{"compound": "non-crystalline SiO2 with 4.1 surface OH groups per square nanometer", "system": "reaction O-[C4H12NSi]* + Hf(OiPr)4 → O-Hf(OiPr)3* + [C4H12NSi]OiPr (Hf(OiPr)4 = tetraisopropoxohafnium) at a full inhibitor layer of bis(dimethylamino)dimethylsilane (bound by SiMe2(NMe2)2 + H* → SiC4H12N* + C2H7N; 2.1 per nm²), 1.45 nm² supercell, gas pressure 10 Pa", "method": "transition-state theory on HSE06-D3(BJ)//r²SCAN+rVV10", "remark": "not checked against measurements; an unconfirmed saddle; one patch of a glass that a learned potential made; the slab has a lower form; with estimated vibrations", "log10 of the rate constant from the adsorbed state in s⁻¹ at 250 °C": -5.1}